First-principles data

With GGA-PBEsol, we obtain for silicon at the Σ3 (111)[1-10] symmetric tilt grain boundary in fcc iridium (one segregated atom for every 0.77 nm² of boundary) (remark: the same calculation in r2SCAN missed its lab check) a ΔE_seg for the most stable segregation site, bulk Ir substitutional reference (negative = attractive) of -0.12 eV.